Pt9Zn2Sn [P4/mmm], Cu substituting for Pt (site 1 of 4), 1 in 18 by r2SCAN+rVV10 => substitution energy 0.07 eV
alpha-elemental tin [Fd-3m], Pt_Sn center, site fraction 1/32 by DFT-PBEsol (remark: doubtful) => substitution energy 0.46 eV
Pb5Ge3O11 [P3], Sb substituting for Pb (site 7 of 9), 1 in 15 by WC (remark: doubtful: it includes the strain energy of another functional's geometry) => substitution energy 1.75 eV
CsKSb3 [Fmmm], Rb substituting for K, 1 in 6 by DFT-HSE06 (remark: doubtful: it includes the strain energy of another functional's geometry) => substitution energy -0.04 eV
Ba2SrCa [F-43m], Cd_Ca center, site fraction 1/8 by vdW-DF3-opt2 (remark: doubtful: it includes the strain energy of another functional's geometry) => substitution energy -0.28 eV
CaLa2Zn3 [P4/mmm], Cd_Zn center (next to 4 Ca and 4 La), site fraction 1/12 by DFT-r2SCAN => substitution energy -0.18 eV
MgCd2S2Te [P3m1], I_S center (next to 1 Cd and 3 Mg), site fraction 1/18 by DFT-HSE06 (remark: doubtful: it includes the strain energy of another functional's geometry) => substitution energy 1.59 eV
Cd3Zn5Te8 [P1], Cl substituting for Te (site 7 of 8), 1 in 16 by DFT-PBEsol => substitution energy 0.37 eV
post-perovskite magnesium metagermanate, Mn_Mg center, site fraction 1/6 by DFT-HSE06 (remark: doubtful: it includes the strain energy of another functional's geometry) => substitution energy 1.82 eV
Mo5Si3 [C2/c], Au substituting for Mo (6-fold site), 1 in 20 by PET-OMat-S (machine-learned potential) => substitution energy 2.35 eV
Mg3Au2Zn [P4/mmm], Hg_Au center, site fraction 1/16 by AM05 (remark: doubtful: it includes the strain energy of another functional's geometry) => substitution energy 0.67 eV
Ta2AgCuAl2 [Pm], Nb substituting for Ta (next to 2 Ag, 7 Al, 3 Cu and 4 Ta), 1 in 12 by DFT-HSE06 (remark: doubtful: it includes the strain energy of another functional's geometry) => substitution energy -0.17 eV